We ran r²SCAN+rVV10 on Mg/Si co-substituted wurtzite GaN with cation-site fractions of 16.7% Mg and 16.7% Si ((0001) film, equibiaxial strain -2%, one SQS realization (Ga₃₂Mg₈Si₈N₄₈), single polarization domain) (remark: this method missed its lab check) and found that its d33,f (clamped film, out-of-plane) is 1.58 pm/V.
When the band of the umbrella of SiH3 bonded to Ge (2 modes per cell) at the reacting site after the step Si2H6(g) → SiH3* + SiH3* (at neighbouring atoms of two dimers in one row (bare Ge and bare Ge)) on otherwise H-covered Si(001)-2×1 (2.4 nm² cell) is calculated with rev-vdW-DF2 (remark: the product may have lower forms), the intensity-weighted centroid of the harmonic frequencies is 835 cm-1.
When gaseous In(CF3)⁺ (doublet, cation of: (trifluoromethyl)indium) is calculated with ωB97X-D3(BJ), the In–C separation is 2.799 Å.
When an O atom (neighbours Zn at 2.05 Å (which has 4 O), Zn at 2.07 Å (4 O), In at 2.15 Å (4 O), In at 2.17 Å (5 O); 2.92 Å from the defect) at an O vacancy (charge +1; the missing O was bonded to 3 In and 1 Ga; nearest metals In at 2.4 Å, In at 2.4 Å, In at 2.6 Å, Ga at 2.9 Å and Zn at 3.1 Å) in amorphous multicomponent oxide with In, Ga and Zn cations in a mole ratio of 1:2:1 is calculated with r²SCAN (remark: not checked against measurements; a learned potential made the glass; it may ionize in a larger cell; this form is never the stable one in HSE06), the isotropic component of the ¹⁷O hyperfine tensor is -97.0 MHz, the principal ¹⁷O HFCC (smallest in magnitude) is -83.0 MHz, the principal ¹⁷O hyperfine coupling constant of intermediate magnitude is -84.0 MHz and the ¹⁷O hyperfine principal value (largest in magnitude) is -123 MHz.
We ran RPBE-D3//r²SCAN+rVV10 on ClF₃ adsorbed on H-terminated 4H-SiC(0001), with one H on each top Si atom (coverage 1.02 per nm², reacted: split into FCl (unbound) and 2 × F (on Si), 2 Cl-F bonds opened) (remark: not checked against measurements; other products may be lower) and found that its energy of reactive adsorption from the gas phase, negative for exothermic adsorption is -6.47 eV.
When the Te_O defect in beta-gallium(III) oxide [C2/m] (O site type: 4 × Ga at mean 2.01 Å, spin polarization 0 μB at q = +6 and 1 μB at q = +5, metastable minimum used for q = +5) is calculated with r²SCAN + one-dimensional multiphonon theory with HSE06 coupling (remark: it has rearranged away from the named sites; the same atoms are lower as another defect; one charge is never the lowest (negative U); an unsure charge correction; from an extrapolated curve; such values missed their lab check badly, and real capture can be far faster), the direct MPE electron capture cross section at 300 K (initial charge +6) is 5.2e-14 cm².
When an O atom (bonded to 2 Si at 1.58 to 1.84 Å with an angle of 115°; 1.8 Å from the defect's centre; 3.0 Å into the amorphous SiO2 from the interface at the Si face (0001) of 4H-SiC) at a Si dangling bond (backed by three O) (charge -1; 4.7 Å into the amorphous SiO2 from the interface at the Si face (0001) of 4H-SiC) in a stack of SiO2 on the polar faces of 4H-SiC is calculated with PBEsol ΔSCF on HSE06 geometries (remark: atoms' shifts narrowly missed their lab check; one small model of the interface), the O 1s binding energy shift with respect to the same atom without the defect is -2.34 eV, the O 1s core-level shift in the initial-state approximation, with respect to the same atom in the absence of the defect is -1.88 eV and the final-state contribution to the O 1s core-level shift relative to the same atom without the defect is -0.46 eV.
We ran rev-vdW-DF2//r²SCAN+rVV10 on the reaction O-H* + (O)2Al(OiPr)* → (O)3Al* + iPrOH (later ligand exchange; following O-H* + AlMe2(OiPr) → O-AlMe(OiPr)* + CH4 and then O-H* + O-AlMe(OiPr)* → (O)2Al(OiPr)* + CH4; the grafted Al is bonded to two O, one OH and one Si of the surface) on amorphous SiO2 with 4.1 OH per nm² (1.45 nm² cell) (remark: not checked against measurements; one patch of a glass that a learned potential made) and found that its ΔE_rxn (separated products) is 2.29 eV, its energy change of reaction to the separated products at the most favorable site identified is 2.28 eV, its energy of reaction to the adsorbed products (desorption not included) is 0.17 eV and its product desorption energy is 2.13 eV.
We ran harmonic transition-state theory on RPBE//rev-vdW-DF2 on the reaction Mo((CH3)3CN)2(N(CH3)2)* → Mo((CH3)3CN)2* + N(CH3)2* on Mo(321) and found that its 200 °C forward rate constant, log10(k/s⁻¹) is 8.7, its 300 °C forward rate constant, log10(k/s⁻¹) is 9.6, its 400 °C forward rate constant, log10(k/s⁻¹) is 10.2 and its log₁₀(k_−1/s⁻¹), reverse step, per site with θ = 1 for each reacting adsorbate, T = 300 °C is -4.3.
When the Co_Zn defect in zinc(II) oxide (charge +1, spin 2, about Cs symmetry, nucleus: Zn with 4 O at 1.96 to 2.03 Å, 3.23 Å from the atom with the most spin, mean of 2 alike) is calculated with HSE06, the CQ(⁶⁷Zn) is 9.84 MHz, the quadrupole asymmetry parameter is 0.18, the local spin population from Voronoi analysis is 0.004 electrons, the atomic p spin population ρp (PAW sphere) is 0.001 electrons and the d-orbital spin population in the atom's PAW sphere is 0.003 electrons.
We ran transition-state theory with Eckart tunneling on PBE0-D3(BJ)//ωB97X-D3(BJ) on the gas-phase reaction H2O + SiCl(OSiH3)3 → HCl + Si(OH)(OSiH3)3 (second reactant: a molecular model of a chloride; surface modeled: silica) (remark: not checked against measurements) and found that its log10 of the high-pressure-limit rate constant (cm³ molecule⁻¹ s⁻¹) at 100 °C is -25.4, its log10 of the high-pressure-limit rate constant (cm³ molecule⁻¹ s⁻¹) at 200 °C is -23.1, its log10 of the high-pressure-limit rate constant (cm³ molecule⁻¹ s⁻¹) at 300 °C is -21.6 and its log10 of the high-pressure-limit rate constant (cm³ molecule⁻¹ s⁻¹) at 400 °C is -20.5.
When the rutile phase of TiO₂ ((111)-oriented film, pseudomorphic on WO₂, C2/c symmetry, axes of the ideal rutile cell with a ≤ b) is calculated with r²SCAN+rVV10 (remark: this method missed its lab check; r2SCAN+rVV10 missed a lab check of how strain shifts anatase's soft mode; undoped rutile TiO2 comes out much too soft), the ω_soft (E ∥ a) is 128 cm-1, the soft phonon frequency for polarization along b is 128 cm-1, the soft-mode frequency ωs in the c direction is 97 cm-1, the soft-mode fraction of the ionic dielectric constant along a is 0.16, the b-axis soft-mode contribution normalized to the b-axis ionic dielectric constant is 0.16 and the soft-mode fraction of the ionic dielectric tensor component ε_ion,cc is 0.15.